Computed values

intermetallic HfZrGa in P63/mmc, no. 194; DFT-LDA; cell volume per atom: 18 Å^3/atom
calcium mercury fluoride (CaHgF4) in P4/mmm, no. 123; r2SCAN+D3(BJ); calculated band gap: 3.0 eV
lutetium silver gallium sulfide (LuAg2GaS4) in I-4, no. 82; DFT (PBEsol); calculated lowest direct band-gap energy E_dir: 1.651 eV
gallium aluminum nitride (GaAl5N6) in P3m1, no. 156; PET-OMat-S+D3(BJ) (machine-learned potential); cell volume per atom: 11 Å^3/atom
intermetallic LaCeIr2Ga6 in Amm2, no. 38; LAK; mean density of states in a window of roughly ±0.4 eV centred on E_F: 0.915 states/eV per atom
Ga4BNP4 in R3m; HISS; cell volume per atom: 16 Å^3/atom
In2Ga2NSb3 in P3m1; PBEsol+D3(BJ); mean density of states in a window of roughly ±0.2 eV centred on E_F: 0.187 states/eV per atom
Ti3Au2In in P4/mmm; DFT (PBEsol); cell volume per atom: 17 Å^3/atom
HP1-SiS2 in P21/c, no. 14, uniaxial strain ∥ [010]: +1.6%; rVV10; min. optical phonon freq. at Γ (imag. as negative): 80.37 1/cm
magnesium cadmium mercury oxide (MgCd3HgO5) in P1, no. 1; HSE06 hybrid DFT; calculated band gap: 1.1 eV
tin silicide (Sn3Si7) in I-4m2, no. 119; SevenNet-l3i5 (machine-learned potential); Hill shear modulus: 26.87 GPa; Hill-averaged Young's modulus: 71.21 GPa; elastic constant C11: 109.4 GPa; elastic constant C12: 43.41 GPa; elastic constant C13: 51.82 GPa; elastic constant C33: 98.01 GPa
intermetallic Ti3Pt2Au in P4/mmm, no. 123, lattice parameters set to Sc3Pt2Au values; WC; magnetic moment per atom: 0.3 Bohr magnetons per atom
MoCuPt in I4mm; r2SCAN meta-GGA; mean density of states in a window of roughly ±0.2 eV centred on E_F: 0.466 states/eV per atom; mean magnitude of the group velocity on the Fermi surface: 5.207 10⁵ m/s; direction-averaged ω_p: 5.253 eV; bare in-plane plasma frequency ω_p,ab: 5.735 eV; bulk resistivity × MFP, directional mean: 10.80 10⁻¹⁶ Ω m²; basal-plane ρλ: 9.317 10⁻¹⁶ Ω m²
Rh2In3 in P-3m1, at 8 GPa; DFT (PBEsol); cell volume per atom: 18 Å^3/atom
GaAlN2 in Pmmn, -3% biaxial strain in the (100) plane, other dimensions held; evGW0@PBEsol; calculated lowest direct band-gap energy E_dir: 4.161 eV
intermetallic AgZr3 in I4/mmm, no. 139, lattice parameters set to MgZr3 values; HISS; calculated band gap: 0.0 eV